First-principles data

Task: estimate the GGA-PBEsol result for C14 ZrAl₂ in P6₃/mmc.
Answer: density 4.632 g/cm³, mean distance to the nearest neighbour 2.755 Å, lattice constant a 5.254 Å, lattice constant c 8.709 Å and mean distance from Al to its 6 nearest neighbours 2.651 Å
When ZrAl2 (P63/mmc) is measured, the density is 4.56 g/cm³ (C14, MgZn2 type Laves phase, calculated from X-ray cell) and a = 5.282, c = 8.748 Å (Zn2Mg type).

Task: estimate the GGA-PBE result for Sn3Ge2Si4C3 in Cm.
Answer: density 4.825 g/cm³, mean distance to the nearest neighbour 2.062 Å, lattice constant a 14.14 Å, lattice constant b 3.651 Å, lattice constant c 9.078 Å and β of the conventional cell 107.4 °

Task: estimate the GGA-PBE result for ordered Si₂.₅Ge₀.₅N₄ in Pm.
Answer: density 3.518 g/cm³, mean distance to the nearest neighbour 1.750 Å, lattice constant a 7.721 Å, lattice constant b 2.956 Å, lattice constant c 7.745 Å and β of the conventional cell 119.8 °

Q: What does GGA-PBEsol give for Co3 Ir1 Pd1 in P2/m?
A: The density is 12.89 g/cm³, the mean distance to the nearest neighbour is 2.510 Å, the lattice constant a is 4.545 Å, the lattice constant b is 2.601 Å, the lattice constant c is 10.48 Å and the β of the conventional cell is 98.42 °.

Q: What does GGA-PBEsol give for K3 O9 Sb2 Ta1 in Cmmm?
A: The density is 6.018 g/cm³, the mean distance to the nearest neighbour is 2.151 Å, the lattice constant a is 5.624 Å, the lattice constant b is 16.87 Å, the lattice constant c is 3.988 Å and the mean distance from Sb to its 6 nearest neighbours is 1.992 Å.

Task: estimate the r²SCAN result for Al1 As4 Ga5 Sb2 in P1.
Answer: density 5.145 g/cm³, mean distance to the nearest neighbour 2.492 Å, lattice constant a 5.828 Å, lattice constant b 5.832 Å, lattice constant c 9.197 Å and mean distance from Sb to its 4 nearest neighbours 2.621 Å

Task: estimate the GGA-PBEsol result for TiFe2Ni3O8 in C2/m (remark: doubtful).
Answer: density 5.780 g/cm³, mean distance to the nearest neighbour 1.908 Å, lattice constant a 9.868 Å, lattice constant b 5.602 Å, lattice constant c 5.805 Å and β of the conventional cell 123.9 °

Q: What does GGA-PBE give for Ga4P3N in P-43m?
A: The density is 4.377 g/cm³, the mean distance to the nearest neighbour is 2.185 Å, the mean distance from N to its 4 nearest neighbours is 2.083 Å and the mean distance from P to its 4 nearest neighbours is 2.356 Å.